Computed values

According to DFT (r2SCAN), ThZrGe2O8 in I-4m2 has an EFG Vzz (Th) of 25.3 ×10²¹ V/m², an EFG asymmetry (Th) of 0.00, a size of the Th NMR quadrupolar coupling CQ of 1904 MHz, a maximum thorium nuclear quadrupole resonance (NQR) frequency of 571 MHz, an EFG Vzz (Zr) of -0.48 ×10²¹ V/m² and an EFG asymmetry (Zr) of 0.00.